crystal	symmetry	system	method	lowest zone-center optical phonon frequency (negative if imaginary) [1/cm]	⟨ε∞⟩	long-wavelength index of refraction (isotropic average)
Ba4CaS2Se3	Cm	in the CaPb4Se3S2 lattice	DFT (PBEsol)	48.73	6.208	2.492